First-principles data

At the r²SCAN+rVV10 level, a single B adatom on Au(100) shows a nearest-neighbor Au distance at the lowest-energy site of 2.13 Å, a h_ad at the global-minimum site (zero at the clean surface's outermost atom) of 0.24 Å, a Bader charge q in the most favorable site of 0.45 e and an absolute Hirshfeld spin moment of the adatom at its most stable site of 0.00 μ_B.